Calculated properties

[harmonic transition-state theory on r2SCAN+rVV10//rev-vdW-DF2] loss of one H atom from adsorbed (CH3)2NNH2 to the Rh(111) surface, leaving CH3N(CH2)NH2* and H*, at a CH2CHCH2 precoverage of 3.0 per nm², supercell area of 1.01 nm² (remark: the same calculation in rev-vdW-DF2 missed its lab check on clean surfaces' barriers; the barrier may be too high, as the path starts above the reactants' lowest state; the layer rearranges into a higher form than its reference, and a lower one may exist; any barrier to entering the layer is left out; the slab's lower magnetic state isn't used; may be too fast, as any rise to the separated fragments isn't counted): log10 of the reactive sticking coefficient at 300 °C, neglecting site blocking by the layer = -2.4